Computed values

Y3As2Bi (space group P-3m1) (+0.8% biaxial strain in the (0001) plane) was studied in r²SCAN, where its strain normal to the (0001) plane equals -0.630 %.
Within r2SCAN-L, tetragonal YAu5 (space group P4/mmm, No. 123) is found to have a formation energy of -0.41 eV/atom.
Within LDA+SOC, hexagonal SrPdSb (space group P-6m2, No. 187) (under uniaxial strain of +3% in the [1-100] direction) is found to have a density of states within about 0.2 eV of the Fermi level of 0.541 states/eV per atom and a mean Fermi velocity of 5.482 10⁵ m/s.
Within HSE06, tetragonal Ba2Cd2As2O (space group I4/mmm, No. 139) (keeping the Ba2Mg2As2O lattice) (remark: without LO-TO splitting) is found to have a highest zone-center phonon of 449 cm-1.
Within PET-OMAD-S (machine-learned potential), tetragonal Ag5PdSn2 (space group I4/mmm, No. 139) is found to have a formation energy of -0.10 eV/atom.
Within HSE12s, trigonal CoCu2In2 (space group P3m1, No. 156) (at 8 gigapascals) (remark: doubtful: the run may have ended in a false, metastable or unconverged electronic or spin state) is found to have a magnetic moment of 0.44 μB/atom.
Within PET-OMat-S (machine-learned potential), orthorhombic MgZn2S2Se (space group Imm2, No. 44) (remark: without LO-TO splitting) is found to have a highest zone-center phonon of 354 cm-1.
monoclinic As2SeSBr2 (space group Pm, No. 6) was studied in rVV10, where its volume equals 26.6 Å³/atom.